* AgAuGe₄P₄ [P2/c]: PBEsol calculated band gap 0.00 eV
* Si2GeO6 [C222]: r2SCAN calculated band gap 5.36 eV
* Br₆RuTi [P3̄1m]: LDA volume 25.0 Å³ per atom
* VSeS [Pm], spins alternating (001) planes: v2-sregTM net moment 0.04 μB per atom
* CsHP [P1]: AM05 calculated band gap 2.04 eV
* Al₄Cu₅ [I4/mmm]: EAM (force field) lowest optical phonon at the zone centre (negative if imaginary) 133.9 cm⁻¹
* Y5NiSe4 [I4/m], +0.8% biaxial strain in the (001) plane: PBEsol volume 23.1 Å³ per atom
* BiIn₄S₃ [I4/mmm], at p = 1.5 GPa: r2SCAN density of states within about 0.2 eV of the Fermi level 0.344 states/eV per atom
* Ag₃InO₈P₂ [C2/m], -1.5% (001) biaxial strain: PBEsol mean electron mass 0.46 electron masses
* Co₂GeMn₄Si [P4̄m2]: r2SCAN (remark: doubtful) density of states within about 0.2 eV of the Fermi level 0.452 states/eV per atom, spin polarisation near the Fermi level 99.99 %, largest spin moment on one atom 3.111 μB
* Cd₂Hg₂STe₃ [P1]: PET-OMAD-S (machine-learned potential) energy of formation -0.28 eV per atom
* C₁₀H₁₂As₂O₄ [P1̄]: r2SCAN+D4 mean electron mass 1.72 electron masses